{"formula": "Ag1 B1 Se2", "sg": "I-42d, No. 122", "xc": "DFT (PBEsol)", "remark": "doubtful: the cell is unstable against strain in DFT", "single-crystal elastic constant C11 [GPa]": 125.7, "single-crystal elastic constant C12 [GPa]": 75.13, "single-crystal elastic constant C13 [GPa]": 71.72, "single-crystal elastic constant C33 [GPa]": 90.26, "single-crystal elastic constant C44 [GPa]": -21.51}
{"formula": "K2GeH6", "sg": "Fm-3m", "xc": "hybrid DFT (HSE06)", "calculated Eg (direct) [eV]": 2.399}